First-principles data

| crystal | space group | case | functional | result |
|---|---|---|---|---|
| Fr2CuAlF6 | C2/m | - | HSEsol | formation energy -2.89 eV/atom |
| FeHf2ZrN5 | Cm | - | r²SCAN | density 8.84 g/cm³; cohesive energy 6.66 eV/atom; states at Fermi level 0.029 per eV per atom |
| Hf2Ni9Ge | R3m | (10-14) surface, no spin | r²SCAN | surface energy 2.25 J/m2 |
| Nb2WCoB3 | Cmcm | (130) surface | r²SCAN | surface energy 3.19 J/m2 |
| ZrTi2Co | Cmcm | - | PBEsol | magnetic moment 0.00 μB/atom |
| PtMoS4 | P63/mmc | - | r2SCAN+rVV10 | magnetic moment 0.00 μB/atom |
| CuFeO(AsO4) | C2/c | transition: Néel | r2SCAN fit to orders | mean-field Néel temperature by the fit to orders 395 K; Curie-Weiss temperature by the fit to orders -366 K; magnon bandwidth by the fit to orders 111 meV; magnon speed by the fit to orders 23.6 km/s |
| PbScO(BO3) | Pnma | - | r2SCAN+U+rVV10 | magnetic moment 0.00 μB/atom |